Simulation summary

K3Mo2O7(0 0 1) surface (I4/mmm) / r2SCAN+rVV10 / surface energy per unit area: 0.31 J m⁻²
YSb3Se6(1 0 -1) surface (P2_1/m) / DFT-r2SCAN / surface energy per unit area: 0.12 J m⁻²